Computed values

When a Ga atom (bonded to 4 O and 2 H; to 5 O without the defect; 1.65 Å from the defect) at an O vacancy holding two H (charge 0; as two H on metals; the missing O was bonded to 3 Ga; nearest metals Ga at 1.7 Å, Ga at 1.9 Å, Ga at 2.1 Å, Ga at 2.9 Å and Ga at 3.2 Å) in am-Ga2O3 is calculated with r2SCAN (remark: not checked against measurements; a learned potential made the glass; with the core hole its sign may differ), the initial-state gallium 1s core-electron binding energy minus its mean value in the film without defects is 0.38 eV and the defect-induced initial-state shift in the Ga 1s binding energy of the same atom is 0.29 eV.